Calculated properties

* Heusler TiFe2Sn(110) [Fm-3m], 8.4 Å film: PBEsol (remark: doubtful) surface energy σ 2.32 J m⁻²
* ordered Ta0.5Nb0.5N [P-6m2]: PBE V/N 10.7 Å³/atom
* VFe, (110) film, about 10 Å thick, with Al for the outermost V: LDA D(E) averaged from about 0.2 eV below to about 0.2 eV above EF 0.781 states/eV per atom, maximum local spin moment 0.000 μ_B
* gallium monosulfide (GaS) [R-3m], ultrathin sheet, 3 layers: PBE+D4 E_vac − E_CBM 3.99 eV
* Pb6S5Se [C2/m]: HSE06@PBE theoretical minimum vertical band gap 0.635 eV
* ordered Ga0.75Al0.25Sb [R3m], neutral vacancy on the gallium sublattice (V_Ga) (site 1 of 3), 32-atom cell, from the pure elements: LDA energy of formation 1.92 eV
* In2SiS [R3m], neutral vacancy on the sulfur sublattice (V_S), 28-atom cell: PBEsol D(E) averaged from about 0.4 eV below to about 0.4 eV above EF 0.291 states/eV per atom
* InGa4P5 [Imm2], (100) surface, 7.9 Å film: PBEsol E_vac − E_CBM 4.12 eV